## hydroxylated α-cristobalite SiO$_{2}$(101) (single silanols, 4.9 OH/nm²), surface O atom (bonded to Si, and to Co of the adsorbate; 0.3 Å below the adsorbate-free surface's top heavy atom) beside the adsorbed product of the step O-Co(C5H5)* + HCOOH → O-Co(O2CH)* + CpH (earlier: CoCp2 binds at O-H and loses Cp as CpH), coverage 0.61 per nm²
r2SCAN+rVV10 results
remark: the product may have lower forms
bond length O-Si: 1.58 Å
bond length O-Co (to the adsorbate): 1.83 Å

## Si(100)-(2×1), with one OH and one H on each dimer, and every OH on the same side of the row, surface O atom (bonded to Si, and to Mo of the adsorbate; 0.1 Å above the adsorbate-free surface's top heavy atom) beside reacted Mo(NtBu)2(NMe2)2 (turned into C12H31MoN4 (with H from the slab, on O)), coverage 0.42 per nm²
r2SCAN+rVV10 results
remark: the surface is metastable, as it has a lower form; other products may be lower
bond length O-Si: 1.62 Å
bond length O-Mo (to the adsorbate): 1.99 Å

## zinc-blende SiGe (F$\bar{4}$3m), $\mathrm{O_{i}}$-$\mathrm{O_{i}}$, an ordered alloy, charge 0, Cs symmetry
DFT (r2SCAN) results
bond length O-Si (the shortest at the defect, 64-site cell, one k-point): 1.615 Å
bond length O-Si (the 2nd shortest at the defect, 64-site cell, one k-point): 1.617 Å
net spin moment: 0 μB